Calculated properties

| compound | space group | functional | ∂E_g/∂p [meV/GPa] | calculated V(dE_g/dV) [eV] | calculated dE_g^dir/d ln V [eV] | normalized volume derivative of the magnetic moment, (V/M)(dM/dV) | bulk modulus [GPa] |
|---|---|---|---|---|---|---|---|
| Al3CrS6 | R3 | r2SCAN meta-GGA | 2.7 | -0.21 | 0.35 | 0.24 | 78.6 |
| CoCr2SeS3 | Imm2 | r2SCAN meta-GGA | -38.6 | 3.39 | 2.23 | 0.52 | 87.8 |